Computed values

compound  space group  system  method  remark  result
PdMgCa  -  thin (100)-oriented layer, ~14 Å thick  PBEsol  -  computed band gap E$_g$ 0.00 eV
KTlCdSnTe4  I222  (010) surface, 16.8 Å film  vdW-DF3-opt2  doubtful: it includes the strain energy of another functional's geometry  surface energy σ 0.29 J/m^2
rhombohedral Al$_4$CuNi$_2$(11-20) surface  R-3m  6.1 Å slab  HSE06  -  E$_{vac}$ − E$_F$ 4.71 eV
monoclinic ordered SiS$_{1.5}$Se$_{0.5}$  Cm  -  r²SCAN+D4  -  formation enthalpy -0.74 eV atom⁻¹
rhombohedral ScK$_3$Cl$_6$  R-3  Sc-site Ti, sublattice concentration 1/4  GW (G0W0@r²SCAN)  doubtful  computed largest spacing between adjacent energy levels near the Fermi level 3.383 eV
cubic BiRhS  P2$_1$3  -  HSE06  -  optical transition energy (median) 3.092 eV
triclinic ordered Sn$_{0.0625}$Ge$_{0.0625}$Si$_{0.875}$  P1  neutral Si vacancy (site 11 of 14), 48-atom host supercell, chemical potentials taken from the elemental phases  r2SCAN  doubtful  E$_f$ 3.79 eV
rhombohedral MoNbTa$_3$S$_{10}$  R3m  -  r²SCAN+D3(BJ)  -  unit-cell parameter a 3.293 Å; unit-cell parameter c 91.19 Å